DFT results

(100) BaAg2Al2 surface [I4/mmm], film thickness 8.9 Å | GGA-PBEsol | surface energy σ 0.87 J/m^2
TaSi2C3 [Cm], Ta_Si× defect (site 3 of 4), 36 atoms/cell | GGA-PBEsol | electronic DOS in a window of about ±0.4 eV centered on the Fermi energy 0.330 states/eV per atom